First-principles data

| formula | space group | system | theory | remark | result |
|---|---|---|---|---|---|
| CoNiSi4 | Pmmn | Fe substituting for Co, 1 in 4 | PBEsol | - | energy of substitution 0.35 eV |
| Cu2FePt(100) surface | I-4m2, #119 | 3.7 Å film | r2SCAN+rVV10 | - | electronic DOS in a window of about ±0.2 eV centered on the Fermi energy 0.617 states/eV per atom; max. atomic spin moment m_s 3.448 μ_B |
| Nb5V(110) surface | C2/m, #12 | 9.2 Å film | r²SCAN | - | workfunction 3.58 eV |
| CF2N2Sr2(11-20) surface | P-3m1, #164 | 6.0 Å film | r²SCAN | - | ionization energy 3.90 eV |
| O3-LiMoO2 | - | neutral v_Li center, 28-atom cell | HSE06 | doubtful: a reported test of magnetic order or of stability may not show what is said of it | electronic DOS in a window of about ±0.4 eV centered on the Fermi energy 0.290 states/eV per atom |
| Ag2Ba4N | - | (010)-oriented slab, about 12 Å thick (on the ordered crystal's own axes), with Ca for the outermost Ba | PBEsol | - | avg. NN distance r_NN 2.633 Å; z_max − z_min of the atomic positions 10.50 Å; nearest-neighbour distance from a substitution site to the rest of the slab 2.165 Å |
| Ga2LaSc2 | Fmmm, #69 | - | PBEsol | - | volume per atom 23.3 A^3/atom |
| Ga7P3Sb4 | Cm, #8 | neutral v_P center (site 3 of 3), 42-atom cell | r²SCAN | - | mean outward relaxation of the nearest neighbours around the defect -0.570 Å; max. displacement of host atoms 2.292 Å |